Within r2SCAN+rVV10, Mg1 Sc1 Zn3 [Cmcm] is found to have an average volume per atom of 17.2 A^3/atom.